First-principles data

With AM05, we obtain for orthorhombic ordered ZnSe₀.₂₅Te₀.₇₅ (Amm2) (remark: doubtful: it includes the strain energy of another functional's geometry) a heat of formation of -0.46 eV/atom.